crystal  symmetry  theory  result
hexagonal Sm2O3  P-3m1, #164  r2SCAN  electron occupation of the 5d subshell per samarium atom 1.3; occupied Sm 5d band center relative to the valence band maximum -2.17 eV; electron occupation of the 2p subshell per oxygen atom 4.9; occupied O 2p band center relative to the valence band maximum -1.51 eV
HoBi2O4Cl  P4/mmm, #123  r2SCAN  bulk elastic modulus 79 GPa